{"compound": "ZrTeSe4", "space_group": "C2/m, no. 12", "system": "two-dimensional structure, 1-layer-thick film", "method": "MACE-MPA-0+D3(BJ) (machine-learned potential)", "ΔE_f [eV/atom]": -0.5}
{"compound": "RuCu8Al3", "space_group": "P3m1, no. 156", "method": "vdW-DF3-opt2", "remark": "doubtful: it includes the strain energy of another functional's geometry", "ΔE_f [eV/atom]": -0.2}
{"compound": "HfFeIrGa", "space_group": "F-43m", "method": "MS0", "remark": "doubtful: it includes the strain energy of another functional's geometry", "ΔE_f [eV/atom]": -0.7}
{"compound": "TiSnPtS4Se2", "space_group": "Cm, no. 8", "method": "r2SCAN+D3(BJ)", "ΔE_f [eV/atom]": -0.8}
{"compound": "HfTe2Cl2", "space_group": "C2/m", "method": "MS-PBEl", "remark": "doubtful: it includes the strain energy of another functional's geometry", "ΔE_f [eV/atom]": -1.0}
{"compound": "Mo2SeTe3", "space_group": "P2/m, no. 10", "method": "r2SCAN+rVV10", "ΔE_f [eV/atom]": -0.4}
{"compound": "Sr2IrPtSn4", "space_group": "Amm2, no. 38", "method": "r2SCAN+SOC", "remark": "doubtful: it includes the strain energy of another functional's geometry", "ΔE_f [eV/atom]": -0.7}
{"compound": "SrMgAl4", "space_group": "P6/mmm, no. 191", "method": "DFT (r2SCAN)", "ΔE_f [eV/atom]": -0.2}
{"compound": "W2RuPt", "space_group": "I4/mmm, no. 139", "method": "DFT (r2SCAN)", "ΔE_f [eV/atom]": -0.2}
{"compound": "orthorhombic LuFeO3", "space_group": "Pnma, no. 62", "method": "optPBE-vdW", "remark": "doubtful: it includes the strain energy of another functional's geometry", "ΔE_f [eV/atom]": -2.6}
{"compound": "PdSnS", "space_group": "P2_13, no. 198", "method": "PET-OMAD-S (machine-learned potential)", "ΔE_f [eV/atom]": -0.6}
{"compound": "NbCuSn", "space_group": "Pnma", "method": "r2SCAN+D3(BJ)-ATM", "ΔE_f [eV/atom]": -0.1}